First-principles data

Task: estimate the r2SCAN result for a Ga atom (bonded to 5 O; 3.54 Å from the defect) at interstitial H (charge -1; as a hydroxyl; nearest metals Zn at 2.3 Å, Zn at 2.4 Å, Ga at 2.6 Å, Zn at 2.8 Å and Ga at 3.1 Å) in a-InGaZnO (In:Ga:Zn = 1:2:1) (remark: not checked against measurements; a learned potential made the glass; metals trap two of the electrons, and in HSE06 such forms are almost never as stable as charge +1; without the cell's charged background, about 0.2 eV higher per unit of positive charge; with the core hole its sign may differ).
Answer: initial-state Ga 1s binding-energy shift (relative to its element's mean in the defect-free film) 0.14 eV and initial-state Ga 1s binding-energy shift (relative to the same atom without the defect) -0.11 eV

Task: estimate the r2SCAN result for a Ga atom (bonded to 4 O; 3.80 Å from the defect) at an O vacancy holding two H (charge +2; as one H on metal and a hydroxyl; the missing O was bonded to 1 In, 1 Ga and 1 Zn; nearest metals Zn at 1.9 Å, Ga at 1.9 Å, In at 2.3 Å, Ga at 3.3 Å and In at 3.7 Å) in a-InGaZnO (In:Ga:Zn = 3:2:1) (remark: not checked against measurements; a learned potential made the glass; without the cell's charged background, about 0.2 eV higher per unit of positive charge; with the core hole its sign may differ).
Answer: initial-state Ga 1s binding-energy shift (relative to its element's mean in the defect-free film) 0.32 eV and initial-state Ga 1s binding-energy shift (relative to the same atom without the defect) 0.15 eV